Calculated properties

Formula  Symmetry  System  Method  Remark  Result
rutile GeO2  P42/mnm  Mo on Ge's site, charge +1, spin 1/2, about D2h symmetry, nucleus: Mo with 6 O at 1.92 to 1.94 Å, part of the defect and with the most spin  PBEsol on HSE06 geometries  -  spin density integrated over the atom's Voronoi cell 0.761 electrons
an Al vacancy near the interface of pseudomorphic Al0.5Ga0.5N on GaN(0001)  -  1.6 Å into the Al0.5Ga0.5N from interface 1, the Ga face, (0001), of GaN against Al0.5Ga0.5N, at a site bonded to 4 N  HISS  one site in one model; a metastable level in HSE06; the defect moves or rebonds away from this site; the same calculation in HSE06 missed its lab check  thermodynamic charge transition level ε(+3/+2) referenced to the GaN valence band maximum 1.37 eV
RuTi  #221  chlorine interstitial (Clᵢ), lowest-energy site, Cl coordinated by 2 Ru and 4 Ti, Cl from HCl with H₂ as by-product  r2SCAN+rVV10 on rescaled r2SCAN geometries  not checked against measurements  E_sol (no ZPE) 5.97 eV; energy of solution corrected for zero-point vibrations using r2SCAN frequencies 5.99 eV
CuCl(110)  -  reaction Cu(N2H4)* + N2H4(g) → Cu(N2H4)2* at a top Cu atom (originally bonded to 3 Cl), 1.60 nm² slab cell  ωB97M-V//r2SCAN+rVV10  not checked against measurements; the whole slab distorted, so it may not be the real surface  reaction energy for uptake of the ligand -1.18 eV
gaseous Ni(NMe2)2  -  name: bis(dimethylamido)nickel  binary-encounter-Bethe (BEB) theory on G0W0 levels//ωB97X-D3(BJ)  not checked against measurements; a ground state's spin is unsure  Maxwellian EII rate coefficient at kT_e = 2 eV 9.7e-16 m³/s; Maxwellian EII rate coefficient at kT_e = 3 eV 5.8e-15 m³/s; Maxwellian EII rate coefficient at kT_e = 5 eV 3.2e-14 m³/s; Maxwellian EII rate coefficient at kT_e = 10 eV 1.5e-13 m³/s
perovskite CaTiO₃ with 1 In_Ti and 1 Ta_Ti substitutions in 8 formula units  -  most favorable arrangement found, cell and ions relaxed, space group P1, referred to pseudo-cubic axes a ≤ b ≤ c  r2SCAN+rVV10  this method missed its lab check; the cell is polar, so this may be a frozen ferroelectric's response  soft phonon frequency for polarization along a 79 cm^-1; soft-mode wavenumber along b 94 cm^-1; frequency of the c-polarised soft phonon 79 cm^-1; relative contribution of the soft mode to the lattice dielectric constant along a 0.40; proportion of the ionic dielectric response along b arising from the soft phonon 0.17; relative weight of the soft mode in the phonon part of the permittivity (E ∥ c) 0.33
zinc-blende GaAs  #216  gold interstitial (Auᵢ), defect charge of +1  r2SCAN  such values missed their lab check, which had only other elements; one k-point can split like atoms by about 0.3 eV  mean initial-state Ga 2p binding energy shift of 2 atoms at 2.5 Å from the defect centre, relative to the pristine crystal 0.47 eV; Ga 2p XPS binding energy shift from the pristine host (initial-state approximation, one atom 2.6 Å away from the defect center) 0.45 eV; Ga 2p XPS binding energy shift from the pristine host (initial-state approximation, one atom 3.6 Å away from the defect center) 0.34 eV; mean initial-state Ga 2p binding energy shift of 3 atoms at 3.7 Å from the defect centre, relative to the pristine crystal 0.19 eV
RuSi  #221  ruthenium-site scandium (ScRu), chemical-potential range limited by precipitation of the pure elements or by vacancies forming spontaneously, without other compounds as competing phases  PBEsol on r2SCAN geometries  not checked against measurements; may not be converged with the cell's size  solution energy of Sc under Ru-rich conditions, relative to bulk Sc 1.36 eV; solution energy of Sc under Si-rich conditions, relative to bulk Sc 0.44 eV
Ru  P63/mmc  free-standing 0.68 nm thick (11-20) film, 5 atomic layers, with 5 N atoms/nm² adsorbed in an ordered layer on the top face  r2SCAN  magnetic here, unlike the bulk, perhaps spuriously  relaxed interlayer distance between layers 1 and 2 from the top 1.269 Å; relaxed interlayer distance between layers 2 and 3 from the top 1.377 Å; relaxed interlayer distance between layers 3 and 4 from the top 1.333 Å
fluorinated (-111) facet of m-ZrO₂ carrying 18.0 F per square nanometre  -  ligand transfer F* + BBr3 → Br* + BFBr2, which hands Br to a top Zr atom (originally bonded to 5 F and 3 O), 1.33 nm² slab cell  HSE06-D3(BJ)//r2SCAN+rVV10  not checked against measurements; includes a rearrangement after desorption; the starting site has a lower form; the surface is metastable, as it has a lower form  desorption energy (E_des) of the gas-phase product -0.11 eV
amorphous In-Ga mixed oxide with a molar In-to-Ga ratio of 2:1  -  O atom (bonded to 3 Ga at 1.89 to 2.01 Å), melt-quench model no. 8, without defects  r2SCAN  such values missed their lab check; a learned potential made the glass  NQCC C_Q for ¹⁷O 5.39 MHz; quadrupolar asymmetry 0.42
Ni2Si  Pnma  Os migration by the vacancy mechanism, on Ni's site, paired with a vacancy of Ni, axes b < a < c  RPBE on r2SCAN geometries  not checked against measurements; activation energies built on it missed their lab check  migration energy along [010] 1.57 eV; upper bound on the migration barrier within the (100) plane 2.30 eV; upper bound on the 3D migration barrier 2.61 eV; energy of the highest solute–vacancy exchange transition state above the lowest-energy solute–vacancy pair 1.57 eV
reaction Ir(C2H4)2(acac)* → Ir(CH3C(O)CC(CH3)O)(C2H4)2* + H* on Ir(211) precovered with 2.2 Si per nm²  -  1.82 nm² cell, acac: acetylacetonate  harmonic transition-state theory on rev-vdW-DF2  this method missed its lab check on clean surfaces' barriers; an adsorbed state may be short-lived; may be too fast, as any rise to the separated fragments isn't counted  base-10 logarithm of the forward reaction rate constant in s⁻¹ at 200 °C 7.9; base-10 logarithm of the forward reaction rate constant in s⁻¹ at 300 °C 8.8; base-10 logarithm of the forward reaction rate constant in s⁻¹ at 400 °C 9.5
adsorbed Ti 3-mer on O-modified Mo(110) (2×1 adlayer, θ = 1/2, threefold-coordinated sites)  -  minimum-energy geometry found, adsorbate–surface reaction allowed  PBEsol  the same calculation in r2SCAN+rVV10 missed its lab check; it reacts with the surface, and a lower structure may well be missing  Eb/n relative to isolated adatoms (positive = attractive) 0.89 eV; formation energy per atom relative to the bulk metal -0.97 eV; cluster binding energy per atom with respect to atoms in vacuum (> 0 if bound) 6.79 eV
Ni(CH₂CHCH₂)(a) → Ni(CH₂CHCH)(a) + H(a) on the Ni(111) facet  -  -  optB88-vdW//rev-vdW-DF2  the same calculation in rev-vdW-DF2 missed its lab check  Ea from the adsorbed reactant 0.74 eV
bare AlSb(110) surface  -  neutral Zn atom on Al's site, in-plane supercell area 1.61 nm²  rev-vdW-DF2//r2SCAN+rVV10  r2SCAN+rVV10 missed its lab check  E_seg (layer 6 → top layer), negative if favorable -0.25 eV; energy change on moving the atom from the sixth layer to the second layer 0.04 eV; E_seg (layer 6 → layer 3), negative if favorable 0.00 eV; ΔE_seg (L6 → L4), <0 favourable -0.01 eV
C  #227  substitutional cadmium dopant (CdC), charge -1, spin 1/2, about C3v symmetry, nucleus: C with 4 C at 1.52 to 1.55 Å, 2.29 Å from the atom with the most spin, mean of 3 alike  r2SCAN on HSE06 geometries  in a test radical the isotropic part was over 25% off the all-electron value  ¹³C isotropic hyperfine parameter a_iso 36.1 MHz; b(¹³C) (where A∥ = a + 2b) 4.54 MHz
the first transition state in the aqueous cleavage of the Hf-O bond of Hf(OH)3-OHf(OH)3 (a cluster model of HfO2) by acetic acid  -  3 further explicit waters, etchant at 1 mol/L, a path on which the metal first binds the new group; at this point: Hf-O forms  ωB97M-V/SMD//B3LYP-D4  -  bond order (Wiberg) of the Hf–O linkage to the departing fragment 0.52
one Co atom adsorbed on two Rh monolayers grown pseudomorphically on Cu(111)  -  -  transition-state theory on RPBE with r2SCAN+rVV10's prefactor  not checked against measurements; probably depends on the cell's size; the added element's arrangement is assumed; the prefactor is assumed, and may be tenfold off  site-to-site jump frequency per path along the easiest direction at 25 °C 1.1e+10 s⁻¹; site-to-site jump frequency per path along the easiest direction at 100 °C 3.2e+10 s⁻¹; site-to-site jump frequency per path along the easiest direction at 250 °C 1.2e+11 s⁻¹
reaction Rh(CH2CHCH2)(CO)2* → Rh(CO)2* + CH2CHCH2* on Si-terminated MnP-type RhSi(011) (axes b < a < c) precovered with 7.6 Cl per nm²  -  slab cell with a surface area of 1.58 nm²  rev-vdW-DF2  the barrier may be too high, as the path starts above the reactants' lowest state; the layer rearranges into a higher form than its reference, and a lower one may exist  r(Rh···C) of the scissile bond in the transition structure 3.07 Å; ν_imag of the transition state (magnitude, slab frozen) 38 cm^-1; Bader charge on the adsorbate in the transition state (net) -0.85 e; zero-point energy correction to the forward activation energy -0.03 eV
a-In–Ga–Zn–O with cation ratio In:Ga:Zn = 2:3:1  -  O atom (bonded to 1 In and 2 Ga; 3.93 Å from the defect) at an O vacancy holding two H (charge 0; as two H on metals; the missing O was bonded to 1 In and 2 Ga; nearest metals Ga at 2.0 Å, In at 2.1 Å, Ga at 2.5 Å, In at 3.0 Å and Ga at 3.4 Å)  LAK on r2SCAN geometries  such values missed their lab check; a learned potential made the glass  NQCC C_Q for ¹⁷O 4.95 MHz
α-quartz SiO₂  -  oxygen divacancy (VO–VO), net spin moment: 1 μB for charge +1, 0 μB for charge 0, metastable defect configuration for charge 0  DD-r2SCAN  one charge is never the lowest (negative U); such barriers missed their lab check, and real ones can be far lower  classical barrier for electron capture at charge state +1 (configuration-coordinate diagram) 1.05 eV; Marcus electron-capture barrier, q = +1 0.79 eV
TaSi2  P6222  S trapped at a vacancy of Ta, S next to 5 Si and 1 Ta, including the vacancy's formation, S taken from H2S with release of H2, removed Ta referred to the pure element  PBEsol on rescaled r2SCAN geometries  not checked against measurements  E_sol (no ZPE) 4.41 eV; energy of solution corrected for zero-point vibrations using r2SCAN frequencies 4.32 eV
missing oxygen atom near the interface of o-Hf₀.₅Zr₀.₅O₂(100) on a-Al₂O₃  -  5.9 Å from interface 1 on the o-Hf₀.₅Zr₀.₅O₂ side, site with 1 Hf and 2 Zr neighbours  HSE06  one site in one model; this method missed its lab check  Fermi contact coupling of 91Zr at the atom carrying the most spin, charge state -1 36.2 MHz
gas-phase conversion of NbCl₅ to Nb(PH₂)Cl₄ via protonolysis by PH₃ with release of HCl  -  -  ωB97X-D3(BJ)  -  length of the reacting Nb–Cl bond in the first reactant 2.30 Å; Mayer's bond order for the reacting niobium-chlorine bond in the first-listed reactant 1.13; atomic charge of Nb in the first reactant from Hirshfeld population analysis 0.74 e; length of the reacting H–P bond in the second reactant 1.42 Å; Mayer bond index for the H-P bond that reacts in the second reactant 0.98
amorphous In-Zn mixed oxide with a molar In-to-Zn ratio of 1:3  -  Zn atom (bonded to 4 O; 3.53 Å from the defect) at an O vacancy holding one H (charge +1; as H on metal; the missing O was bonded to 1 In and 3 Zn; nearest metals Zn at 2.0 Å, Zn at 2.1 Å, In at 2.4 Å, Zn at 2.8 Å and Zn at 3.4 Å)  HSE06 on r2SCAN geometries  such values missed their lab check; a learned potential made the glass  ⁶⁷Zn quadrupolar coupling constant C_Q 16.6 MHz
Ta(N(CH3)2)2 adsorbed on Al-terminated Al3Ta(110) precovered with 17.2 Al per nm²  -  slab cell with a surface area of 1.4 nm²  RPBE//rev-vdW-DF2  the same calculation in rev-vdW-DF2 missed its lab check on clean surfaces  formation energy (reference phases: Ta(s), CH₄(g), NH₃(g), H₂(g)) 4.82 eV; change in adsorption energy relative to the clean surface (positive = weaker binding) 0.13 eV
structurally amorphous Ti₇₂Al₁₈N₁₀  -  from a melt-quench simulation  PBEsol  one sample is partly crystalline; a learned potential made the glass  Fermi-level density of states 1.0 states/(eV atom)
GaN(0001) with an overlayer of Al₂O₃  -  O vacancy with added 2 H (charge +2; 0.9 Å into the amorphous Al2O3 from the interface at the Ga face (0001) of GaN; nearest its centre are H at 1.0 Å, H at 1.8 Å and Al at 1.8 Å) in a stack  PBEsol on HSE06 geometries  atoms' shifts narrowly missed their lab check; one small model of the interface; the glass has partly ordered  defect-induced initial-state Al 2p core-level shift for one atom 1.8 Å from the defect center 1.39 eV; defect-induced initial-state O 1s core-level shift for one atom 1.9 Å from the defect center 2.91 eV; defect-induced initial-state Al 2p core-level shift for one atom 2.1 Å from the defect center 1.49 eV; defect-induced initial-state O 1s core-level shift for one atom 2.1 Å from the defect center 1.34 eV; defect-induced initial-state Ga 2p core-level shift for one atom 2.2 Å from the defect center 1.01 eV; defect-induced initial-state O 1s core-level shift for one atom 2.2 Å from the defect center 1.07 eV
a-In–Ga–Zn–O with cation ratio In:Ga:Zn = 2:1:3  -  In atom (bonded to 6 O; 3.88 Å from the defect) at an O vacancy with one H 2.6 Å away (charge -1; as H on metal; the missing O was bonded to 3 In and 1 Zn; the metals nearest to the vacant site are In at 1.8 Å, Zn at 2.3 Å, In at 2.3 Å, In at 2.6 Å and Zn at 2.8 Å)  LAK on r2SCAN geometries  such values missed their lab check, which had only other elements; a learned potential made the glass; it may ionize in a larger cell; metals trap two of the electrons, and in HSE06 such forms are almost never as stable as charge +1  ¹¹⁵In quadrupole coupling C_Q (eQV_zz/h) 226 MHz
LaCl₃(10-10)  -  ligand transfer Cl* + Hhfac → hfac* + HCl, which hands hfac to a top La atom (originally bonded to 8 Cl), 1.96 nm² slab cell  transition-state theory on HSE06-D3(BJ)//r2SCAN+rVV10  r2SCAN+rVV10 missed its lab check on barriers; the products lie above the transition state  log10 of the gas-surface reaction rate per open site in s⁻¹ at 1 Torr and 150 °C, gas phase as the initial state 3.7; log10 of the gas-surface reaction rate per open site in s⁻¹ at 1 Torr and 250 °C, gas phase as the initial state 3.0; log10 of the gas-surface reaction rate per open site in s⁻¹ at 1 Torr and 350 °C, gas phase as the initial state 2.6; base-10 logarithm of the forward rate constant in s⁻¹ at 150 °C, with the adsorbed state as the initial state 6.8; base-10 logarithm of the forward rate constant in s⁻¹ at 250 °C, with the adsorbed state as the initial state 8.0; base-10 logarithm of the forward rate constant in s⁻¹ at 350 °C, with the adsorbed state as the initial state 8.8
Fd-3m Ge with [Zn_Ge] = 1.4×10²¹ cm⁻³ (3.12% of lattice sites)  -  neutral dopants on a regular lattice, r2SCAN cell of the dopant-free crystal, SOC off, L valley used for the CBM  r2SCAN  the same calculation in HSE06 missed its lab check; the band edge that is followed isn't the host's outermost in this method  calculated band gap change of the undoped host at the same hole concentration in a jellium background 0.030 eV